Computed values

Si-precovered Mo(110) (10.7 Si per nm²) with adsorbed MoOF<sub>4</sub>, in-plane cell area 1.12 nm²; rev-vdW-DF2 (remark: this method missed its lab check on clean surfaces; it may split as it lands; it binds differently on the clean surface); change in adsorption energy from the clean surface (positive if weaker): 2.79 eV
Al(CH3)2 adsorbed on Al/Sc-terminated Al3Sc(111) precovered with 2.5 (MeCp) per nm², in-plane cell area 2.03 nm²; rev-vdW-DF2 (remark: this method missed its lab check on clean surfaces; the surface itself rearranges; may include a further rebuilding of the surface; the clean surface's cell may differ in width); change in adsorption energy from the clean surface (positive if weaker): 0.47 eV